DFT results

[r2SCAN+rVV10] a free-standing (201) film of 3 cation layers cut from antipolar orthorhombic (Pbca) Hf0.5Zr0.5O2, indexed on a 10.0 × 5.2 × 5.1 Å cell, Hf and Zr in alternate planes, bare (remark: not checked against measurements; the film left that phase as it relaxed, and what it became depends on the search): effective coordination number in cation layer 1 (counted from the face with the higher vacuum level) = 4.9, effective coordination number in cation layer 2 (counted from the face with the higher vacuum level) = 6.3, effective coordination number in cation layer 3 (counted from the face with the higher vacuum level) = 4.9
[DD-RSH-CAM] rutile TiO2, N_{O} (remark: this charge state isn't settled): distance from the N atom to its nearest neighbour, O (charge +5) = 1.37 Å, displacement of the N atom from the lattice site (charge +5) = 1.76 Å, distance from the N atom to its nearest neighbour, O (charge +4) = 1.32 Å, displacement of the N atom from the lattice site (charge +4) = 1.35 Å, distance from the N atom to its nearest neighbour, Ti (charge -1) = 1.87 Å, displacement of the N atom from the lattice site (charge -1) = 0.00 Å
[B2GP-PLYP-D3(BJ)//ωB97X-D3(BJ)] reaction VBr3(g) → VBr2(g) + Br(g) (remark: not checked against measurements; an electronic state is unsure): bond dissociation energy at 0 K = 2.77 eV
[PBEsol on r2SCAN+rVV10 geometries] unsupported 8-cation-layer HfO2 (100) slab cleaved from the tetragonal P42/nmc phase, orientation given for a 3.6 × 3.6 × 5.2 Å bulk cell, top and bottom each with 3 × (O exchanged for 2 F) per 37 Å² (remark: not checked against measurements; it may have no barrier to the lower form; rough, as the bare film leaves this phase; only metastable): energy change from the bare film (per O replaced by 2 F, taking up HF and giving off H2O, negative if favorable) = -1.500 eV
[rev-vdW-DF2] ferromagnetic Ni(100) slab with one Ge-for-Ni substitution 5.2 Å below the surface (remark: this method missed its lab check on pure metals): substitution energy (Ge taken from solid Ge, Ni returned to ferromagnetic solid Ni) = -0.89 eV
[rev-vdW-DF2 with HSE06 band edges] B-Ta2O5, C_{O}, 8f Wyckoff site, 2 Ta neighbours at a mean 1.92 Å, elemental reservoirs (remark: an unsure finite-size correction; not checked against measurements): formation energy with Fermi level in mid gap = 4.86 eV, most stable charge with Fermi level in mid gap = 6 e
[CCSD(T)//PBE0-D3(BJ)] gas-phase reaction Al(C2H5)2(MeCp) → Al(C2H5)2 + MeCp (remark: not checked against measurements): reaction enthalpy at 298 K = 331.3 kJ/mol
[r2SCAN-D4//ωB97X-D3(BJ)] gas-phase ion-pair formation e⁻ + Si(NMe2)(OH) → Si(OH)⁺ + NMe2⁻ + e⁻ (remark: not checked against measurements): thermochemical threshold energy at 0 K = 10.19 eV
[CCSD(T)//ωB97X-D3(BJ)] MgI⁺ + NH2 + 2e⁻ channel in electron ionization of gas-phase MgI(NH2) (remark: not checked against measurements): thermochemical threshold energy at 0 K = 10.98 eV
[GGA-PBEsol] interstitial F at the Σ3 (112)[1-10] symmetric tilt grain boundary in fluorite CoSi2, solute concentration at the boundary of 1 atom/1.04 nm² (remark: not checked against measurements): segregation energy from an interstitial site in bulk CoSi2 (negative if bound) (most stable site) = -2.67 eV
[rev-vdW-DF2//r2SCAN+rVV10] tBuCOOH adsorbed on hydroxylated monoclinic ZrO2(-111), with 4.5 bridging OH per nm², coverage 0.75 per nm², reacted: split into C5H9O2 (on Zr) and H (on O), 1 O-H bond opened (remark: not checked against measurements; other products may be lower): reactive adsorption energy from the gas (negative if exothermic) = -1.57 eV
[RPBE//r2SCAN+rVV10] Al(111) + 29.0 O/nm² (adsorbed on the bare surface), reaction 1/2 O2(g) → O(surface), surface unit cell of 0.83 nm² (remark: r2SCAN+rVV10 missed its lab check; a rebuilt layer, which a real surface needn't reach): mean reaction energy (from zero up to this coverage) = -4.29 eV, mean reaction energy (from 21.8 per nm² up to this coverage) = -4.31 eV
[scalar-relativistic ωB97M-V] S + Zr system (two neutral atoms in free space), lowest-lying state found, measured from the free-atom dissociation limit (remark: not checked against measurements): interaction energy (1.8 Å apart) = -2.753 eV, interaction energy (2 Å apart) = -5.094 eV
[r2SCAN-D4//PBE0-D3(BJ)] the gas-phase reaction GaMe2(NHMe) → GaMe2 + NHMe (remark: not checked against measurements): bond dissociation enthalpy at 298 K = 336.9 kJ/mol
[PBEsol ΔSCF on HSE06 geometries] orthorhombic HfO2(100) slab supported on non-crystalline SiO2, O atom (bonded to 3 Hf at 2.04 to 2.12 Å; 5.7 Å into the orthorhombic HfO2 from the interface) in a stack (remark: atoms' shifts narrowly missed their lab check; one small model of the interface): core-level O 1s binding-energy shift (relative to the mean line inside the orthorhombic HfO2) = -0.08 eV, initial-state part of the O 1s shift (relative to the mean line inside the orthorhombic HfO2) = -0.07 eV, final-state (screening) part of the O 1s shift (relative to the mean line inside the orthorhombic HfO2) = -0.01 eV
[GGA-PBEsol] Pt2CuIn in P4/mmm (remark: not checked against measurements): electron-phonon coupling constant λ = 0.152, transport electron-phonon coupling constant λ_tr (along a) = 0.157, transport electron-phonon coupling constant λ_tr (along c) = 0.175, logarithmic average phonon energy ω_log = 11.1 meV